{"compound": "H-terminated Ge(111) (one H per surface Ge atom)", "system": "band of the symmetric Mo-O stretch of O bonded to Mo (one mode per cell) at the reacting site after the step Ge-H* + MoO2Cl2 → Ge-MoO2Cl* + HCl, supercell cross-section 1.2 nm²", "method": "r2SCAN+rVV10", "remark": "the product may have lower forms", "ω_harm [1/cm]": 1007, "harmonic freq. (deuterated, H → D) [1/cm]": 1007}
{"compound": "α-quartz SiO2(10-10) with a vicinal silanol density of 7.6 nm⁻²", "system": "etch step (*O)2SiF2 + HF(g) → (*O)SiF3 + *OH (HF breaking the Si-O back bond; once the site has reacted with 1 HF), supercell cross-section 1.31 nm²", "method": "r2SCAN+rVV10", "remark": "this method missed its lab check on barriers", "intrinsic activation barrier (referenced to the adsorbed reactants) [eV]": 1.52, "E(TS) − E(separated reactants) [eV]": 0.76, "reverse barrier height [eV]": 1.13}
{"compound": "the gas-phase protolysis MoBr4 + N2H4 → Mo(NH2NH)Br3 + HBr", "method": "ωB97X-D3(BJ)", "R_Mo–Br (reacting bond in reactant 1) [Å]": 2.36, "Mayer's bond order for the reacting molybdenum-bromine bond in the first-listed reactant": 1.17, "Mo Hirshfeld charge (first reactant) [e]": 0.49, "length of the reacting H–N bond in the second reactant [Å]": 1.02, "Mayer bond order of the reacting H-N bond in the second reactant": 0.99}
{"compound": "RhAl intermetallic", "space_group": "Pm-3m", "system": "Sn impurity, element-rich limits at μi = μi(pure element) or where a vacancy formation energy reaches zero, other compounds neglected", "method": "DFT-r2SCAN", "remark": "this method missed its lab check", "equilibrium Ea for Al-vacancy-assisted diffusion from the ground-state site, Rh-rich [eV]": 1.93, "Q (V_Al mechanism, equilibrium, Al-rich, from the most stable site) [eV]": 3.71}
{"compound": "hafnium zirconium oxide (HfZrO4)", "space_group": "Pc", "system": "strontium substituting for hafnium, μ_tot(q = +1) = 1 μB, μ_tot(q = 0) = 0 μB", "method": "DD-r2SCAN", "remark": "the same atoms are lower as another defect; such values missed their lab check", "vertical photoluminescence energy for electron capture at charge +1 [eV]": 3.78}
{"compound": "diamond cubic Si", "system": "gallium–nickel defect pair (Ga_Si–Ni_i), charge -1, atom: Ni with 6 Si at 2.30 to 2.38 Å, part of the defect", "method": "HSE06 ΔSCF on r2SCAN geometries", "remark": "such values missed their lab check, which had only other elements; one k-point can split like atoms by about 0.3 eV", "Ni 2p XPS chemical shift vs. interstitial Ni (q = 0) [eV]": -0.43}
{"compound": "reaction SiH2I2* → SiHI2* + H* on Si-terminated tetragonal MoSi2(112) precovered with 9.7 CO per nm²", "system": "cell cross-section 1.24 nm^2", "method": "harmonic transition-state theory on RPBE//rev-vdW-DF2", "remark": "the layer has a lower arrangement that the search missed; the surface itself rearranges; counts from the reactant's rearranged layer; the top may be too high, as its layer is in a higher form than the reactant's; may include a further rebuilding of the surface", "log10 of the probability of reaction per impinging gas molecule at 300 °C, provided the layer does not block it": -46.6}
{"compound": "amorphous indium gallium zinc oxide with an atomic ratio of In:Ga:Zn = 2:3:1", "system": "O atom (bonded to 1 In and 2 Ga; 3.55 Å from the defect) at interstitial H (charge +1; as a hydroxyl; nearest metals Ga at 2.4 Å, Ga at 2.5 Å, Ga at 2.9 Å, Ga at 2.9 Å and In at 3.4 Å)", "method": "DFT-r2SCAN", "remark": "not checked against measurements; a learned potential made the glass; without the cell's charged background, about 0.2 eV higher per unit of positive charge; with the core hole its sign may differ", "initial-state O 1s core-level shift (CLS) from the mean O binding energy in the defect-free film [eV]": 0.16, "ΔEB(O 1s, initial state) with respect to the same site in the defect-free cell [eV]": 0.10}